DFT results

orthorhombic Ag2InTe4Y [P2221], superlattice, 2/2 stacking by DFT (LDA) -> avg. distance from Y to its 4 NNs 2.895 Å